[r2SCAN meta-GGA] MgSbSe₂I (No. 12), [100] axis strained uniaxially by +1.6%: maximum first-shell I–neighbour separation r_max = 2.847 Å, mean transverse strain ε_trans = -0.275 %
[TPSS] B3N2As (R32) (remark: doubtful: it includes the strain energy of another functional's geometry): heat of formation = -0.49 eV atom⁻¹